DFT results

Task: estimate the optPBE-vdW result for Na2YScS4 in P2/m, No. 10.
Answer: G_Hill 34.18 GPa, polycrystalline Young's modulus (Hill) 83.83 GPa, highest Γ-point phonon frequency of the simulation cell 299.4 cm⁻¹, isotropic Poisson ratio (VRH) 0.226, longitudinal wave speed cL in a polycrystal 5.716 km s⁻¹ and isotropic aggregate VS 3.400 km s⁻¹

Q: What does PET-OMat-S (machine-learned potential) give for CaHfIr2Al in I-4m2, No. 119?
A: The G_Hill is 35.92 GPa, the polycrystalline Young's modulus (Hill) is 97.94 GPa, the elastic modulus C11 is 146.4 GPa, the elastic modulus C12 is 101.7 GPa, the elastic modulus C13 is 94.55 GPa and the elastic modulus C33 is 211.5 GPa.

Q: What does PBEsol give for Pb6SnS7 in R-3m?
A: The G_Hill is 33.15 GPa, the polycrystalline Young's modulus (Hill) is 83.92 GPa, the elastic modulus C11 is 101.7 GPa, the elastic modulus C12 is 30.81 GPa, the elastic modulus C13 is 46.44 GPa and the elastic modulus C33 is 86.32 GPa.

Q: What does EAM (force field) give for Fe2Pd4CuPt in Cmmm, No. 65?
A: The G_Hill is 57.38 GPa, the polycrystalline Young's modulus (Hill) is 155.4 GPa, the highest Γ-point phonon frequency of the simulation cell is 242.8 cm⁻¹, the ΔH_mix relative to FePd2Cu (I4/mmm) and FePd2Pt (I4/mmm) is -3.880 meV per atom, the isotropic Poisson ratio (VRH) is 0.355 and the longitudinal wave speed cL in a polycrystal is 4.577 km s⁻¹.

Q: What does HSE06 give for VRh in Pm-3m (remark: doubtful: the cell is unstable against strain in DFT)?
A: The G_Hill is 85.80 GPa, the polycrystalline Young's modulus (Hill) is 222.8 GPa, the elastic modulus C11 is 296.8 GPa, the elastic modulus C12 is 128.1 GPa, the elastic modulus C44 is 86.77 GPa and the isotropic Poisson ratio (VRH) is 0.298.

Q: What does PBEsol give for YHOSe in P21/m?
A: The G_Hill is 26.98 GPa, the polycrystalline Young's modulus (Hill) is 71.29 GPa, the isotropic Poisson ratio (VRH) is 0.321, the longitudinal wave speed cL in a polycrystal is 4.653 km s⁻¹, the isotropic aggregate VS is 2.390 km s⁻¹ and the Debye temperature ΘD from the average sound velocity is 314.6 K.

Task: estimate the PET-OMAD-S (machine-learned potential) result for Sn2Si3Ge3 in Pm, No. 6.
Answer: G_Hill 33.37 GPa, polycrystalline Young's modulus (Hill) 85.08 GPa, highest Γ-point phonon frequency of the simulation cell 373.0 cm⁻¹, ΔH_mix relative to SnGe3 (R3m) and SnSi3 (R3m) 14.34 meV per atom, isotropic Poisson ratio (VRH) 0.275 and Vickers hardness predicted by an empirical model 5.039 GPa

Task: estimate the PET-OMAD-S (machine-learned potential) result for GaAlPBi in P-4m2, No. 115.
Answer: G_Hill 23.46 GPa, polycrystalline Young's modulus (Hill) 61.83 GPa, elastic modulus C11 92.81 GPa, elastic modulus C12 31.02 GPa, elastic modulus C13 47.31 GPa and elastic modulus C33 71.92 GPa